First-principles data

According to r2SCAN meta-GGA, CuAgF$_6$ (P312) (at 300 K) has a lattice thermal conductivity κ$_L$ of an individual 100 nm crystallite along the a axis of 4.6 W/(m·K), a b-axis κ$_{ph}$ within one 100 nm crystallite of 4.6 W/(m·K) and a c-axis lattice thermal conductivity of a single 100 nm grain of 9.1 W/(m·K). As measured, UFe4P12 (Im-3) has a saturation moment per atom of 0.0765 μB (filled skutterudite, single crystal, 1.3 K, in fields above 10 T, pulsed-field magnetization). At the r2SCAN meta-GGA level, filled skutterudite UFe₄P₁₂ shows a magnetic moment per atom of 0.1 Bohr magnetons per atom. At the r2SCAN meta-GGA level, GaScMgO$_4$ (Imma) shows a highest lattice vibrational frequency of 742 1/cm, a highest longitudinal-optic mode frequency at the Brillouin zone centre of 742 1/cm, a centroid of the phonon DOS of 389 1/cm, a Debye temperature from the first moment of the phonon density of states of 746 K, a largest phonon band gap of 0 1/cm and a ZPE of 72.3 meV per atom. At the HSE06 hybrid DFT level, FeCaP$_2$O$_7$ (P-1) shows a clamped-ion dielectric permittivity ε(∞) of 2.84, a RI of 1.69, a refractive index anisotropy (Δn) of 0.026, an electronic zero-frequency reflectivity R(0) of 0.065 and an α$_e$ of 11.5 Å³ per formula unit. At the HSE06 + spin-orbit coupling level, hole transport in Heusler AlNbRu$_2$ shows a Seebeck coefficient at 300 K and a carrier concentration of 1e+18 cm⁻³ of 370 μV/K, a Seebeck coefficient at 300 K and a carrier concentration of 1e+19 cm⁻³ of 257 μV/K, a Seebeck coefficient at 300 K and a carrier concentration of 1e+20 cm⁻³ of 107 μV/K and a Seebeck coefficient at 300 K and a carrier concentration of 1e+21 cm⁻³ of 37 μV/K. At the r²SCAN+rVV10 level, SbF5 (C2/c) shows an energy above the ground-state hull of 0.0 meV per atom, a cohesion energy of 3.64 eV atom⁻¹, a density of 4.49 g/cm^3 and a formation enthalpy with spin-orbit coupling of -2.427 eV atom⁻¹. According to r²SCAN+rVV10, CdMg$_2$SeS$_2$ (Cmc2$_1$) has a nearest-neighbour bond length d(Mg–S) of 2.44 Å, a nearest-neighbour bond length d(Cd–S) of 2.55 Å and a nearest-neighbour bond length d(Mg–Se) of 2.56 Å. At the r²SCAN + spin-orbit coupling level, hole transport in C$_6$H$_3$CsN$_2$O$_6$ (P-1) (remark: The holes are so heavy that they may hop rather than move in bands, which the calculation assumes) shows a Seebeck coefficient at 900 K and a carrier concentration of 1e+18 cm⁻³ of 743 μV/K, a Seebeck coefficient at 900 K and a carrier concentration of 1e+19 cm⁻³ of 550 μV/K, a Seebeck coefficient at 900 K and a carrier concentration of 1e+20 cm⁻³ of 351 μV/K and a Seebeck coefficient at 900 K and a carrier concentration of 1e+21 cm⁻³ of 146 μV/K. According to r2SCAN meta-GGA, Ga$_2$Se$_2$S (Cc) has an elastic stiffness C46 of -1.9 GPa. At the HSE06 + spin-orbit coupling level, CB electrons in GaCuSr$_2$O$_3$S (P4/nmm) shows a Seebeck coefficient at 900 K and a carrier concentration of 1e+18 cm⁻³ of -489 μV/K, a Seebeck coefficient at 900 K and a carrier concentration of 1e+19 cm⁻³ of -293 μV/K and a Seebeck coefficient at 900 K and a carrier concentration of 1e+20 cm⁻³ of -119 μV/K. According to r2SCAN meta-GGA, Rb2GeSi3O9 (P63/m) (at 600 K) has a phonon frequency below which 50% of the heat is carried of 66 1/cm and a phonon frequency below which 90% of the heat is carried of 368 1/cm. In the lab, MoO3 (Pnma) shows an electronic permittivity of 5.31. According to r2SCAN meta-GGA, MoO3 (Pna21) has a dominant Raman mode frequency of 859 1/cm, a percent area of the most intense Raman band of 50, an absolute Raman scattering efficiency of the strongest line of 5200 ×10⁻⁹ per cm per sr, a total Raman scattering efficiency of 10000 ×10⁻⁹ per cm per sr and a mean ε$_∞$ of 5.30.